Task: estimate the B3LYP-D4/C-PCM with 12 explicit outer waters result for the aqueous [TaO(C₂O₄)(OH)₃]²⁻ ion (octahedral, singlet, ligand bound by 2 carboxyl O; ligand, in any protonation state: oxalate).
Answer: mean bond length from Ta to the ligand's carboxyl O 2.222 Å, mean bond length from Ta to oxo 1.805 Å, mean bond length from Ta to hydroxide 1.991 Å, number of hydrogen bonds donated to the outer waters 3 and number of hydrogen bonds accepted from the outer waters 9